{"compound": "t-phase Hf0.5Zr0.5O2 (P42/nmc) with 12.5% Ga (cation-site basis) and 3.12% compensating O vacancies (O-site basis)", "system": "epitaxial constraint: polar phase (001), biaxial strain -2%, orientation of lowest energy for this phase, 1 SQS, Hf14Zr14Ga4O62", "method": "DFT-PBEsol", "remark": "the same calculation in r2SCAN+rVV10 missed its lab check; the tetragonal cell is distorted, and is tetragonal only on average", "energy relative to the polar orthorhombic Pca2_1 film [meV per formula unit]": -40.9}
{"compound": "hydroxylated m-HfO2(-111) surface with terminal OH, bridging OH and H2O coverages of 2.3, 2.3 and 2.3 nm⁻²", "system": "surface Hf atom (bonded to 6 O, and to O of the adsorbate; 1.9 Å below the adsorbate-free surface's top heavy atom) beside intact adsorbed RuO4, adsorbed at a surface density of 0.76 × 10¹⁴ per cm²", "method": "PBEsol ΔSCF on r2SCAN+rVV10 geometries", "remark": "its lab check passed, but had no case like this; a bond of the surface opens; less sure for a transition metal in a compound", "XPS chemical shift of Hf 4f7/2 from the substrate component [eV]": 0.08}